Calculated properties

Task: estimate the PBEsol result for Mn2SnNi9 [P-3m1, #164].
Answer: net spin moment 0.78 μB/atom

Task: estimate the PBEsol result for Zr2TiV3O2 [Imm2, #44].
Answer: density of states within about 0.4 eV of the Fermi energy 0.937 states/eV per atom and highest Gamma-point phonon wavenumber of the calculated cell 536.4 1/cm